First-principles data

derived from r2SCAN, and from the RPA on the lowest face (on RPBE's orbitals, with r2SCAN's relaxation) predicts that ordered Ge0.5Si0.5O2 (Cmmm, no. 65) has a Griffith fracture toughness KIc from the RPA surface energy of 1.153 MPa √m.